First-principles data

* C19H14O2 in P-1: r²SCAN+rVV10 shifted to the HSE06 gap optical absorption edge at 1 μm⁻¹ (direct transitions only) 4.38 eV, calculated offset of the absorption onset above the band gap 0.10 eV, optical absorption edge at 10 μm⁻¹ (direct transitions only) 4.68 eV, direct absorption coefficient at 589 nm 0.00 per μm, ideal solar conversion efficiency of a 0.5 micron thick PV cell without phonon-assisted absorption 0.0 %
* Ag2Si2O5 in Pbcn: r²SCAN shifted to the HSE06 gap optical absorption edge at 1 μm⁻¹ (direct transitions only) 3.42 eV, calculated offset of the absorption onset above the band gap 0.56 eV, optical absorption edge at 10 μm⁻¹ (direct transitions only) 5.37 eV, direct absorption coefficient at 589 nm 0.00 per μm, ideal solar conversion efficiency of a 0.5 micron thick PV cell without phonon-assisted absorption 1.7 %
* C13H18BrClO3 in P21: r²SCAN+rVV10 shifted to the HSE06 gap optical absorption edge at 1 μm⁻¹ (direct transitions only) 5.49 eV, calculated offset of the absorption onset above the band gap 0.04 eV, optical absorption edge at 10 μm⁻¹ (direct transitions only) 5.65 eV, direct absorption coefficient at 589 nm 0.00 per μm, ideal solar conversion efficiency of a 0.5 micron thick PV cell without phonon-assisted absorption 0.0 %
* CdCuCsF6 in Imma: r²SCAN shifted to the HSE06 gap optical absorption edge at 1 μm⁻¹ (direct transitions only) 3.36 eV, calculated offset of the absorption onset above the band gap 0.26 eV, optical absorption edge at 10 μm⁻¹ (direct transitions only) 3.68 eV, direct absorption coefficient at 589 nm 0.00 per μm, ideal solar conversion efficiency of a 0.5 micron thick PV cell without phonon-assisted absorption 2.0 %